PBE+D3(BJ) predicts that a sheet of ScBiSb2Se3Te3 [Pm] (1 layer) (remark: doubtful) has an electron affinity of 4.65 eV.
LDA predicts that an In-for-Pb substitution (InPb) in massicot (lead(II) oxide) (substituted fraction x = 1/16) (remark: doubtful: it includes the strain energy of another functional's geometry) has a substitution energy of 0.52 eV.
PBEsol gives Sn4Sr2PbBaO12 [No. 123] an electron effective mass of 0.20 electron masses.
PET-OMAD-S (machine-learned potential) predicts that the (100) surface of LaPd2Sb2 [P4/nmm] (9.3 Å film) has a surface energy of 0.73 J/m².